1. ordered Cd0.25Zn0.75Te0.25Se0.75 [Pm]: GGA-PBEsol volume 25.0 Å³/atom
2. Cd3Sc3P3SeS2 [Cm]: rVV10+SOC volume 26.6 Å³/atom
3. CdK2Br2Cl2 [C2/m], -1.5% biaxial strain in the (001) plane: GGA-PBEsol volume 29.4 Å³/atom
4. NaCs2AsBr6 [Fm-3m]: GGA-PBEsol volume 33.3 Å³/atom